* CoGa4Al (I4/mcm), neutral Co vacancy, 24-atom cell: SOGGA11 density of states within about 0.4 eV of the Fermi level 0.362 states/eV per atom